Calculated properties

[r2SCAN on r2SCAN+rVV10 geometries] hydroxylated wz-ZnO(0001) (5.6 μ-OH nm⁻²), surface Zn atom (bonded to 4 O, and to N of the adsorbate; 1.1 Å below the adsorbate-free surface's top heavy atom) beside the adsorbed product of the step O-H* + Sn(iPr)(NMe2)3 → O-Sn(iPr)(NMe2)2* + HNMe2, coverage 0.92 per nm² (remark: the slab has an unscreened polarization field; the product may have lower forms): ground-state Bader charge of Zn = 1.28 e, q_Bader(Zn) with the core hole (hole charge included) = 1.84 e